Cu (copper) (Fm-3m), ordered Nb-for-Cu substitution (1 per 16 Cu sites), neutral Cu$_{15}$Nb cell of space group Im-3m, uniaxial tension along [110], other stress components relaxed | PBEsol (remark: not checked against measurements; earlier instabilities weren't tested) | ideal tensile strength (first peak of the true stress): 4.42 GPa | engineering tensile strain at the peak stress: 6.8 % | change in the ideal tensile strength from the pure host's: -22.1 %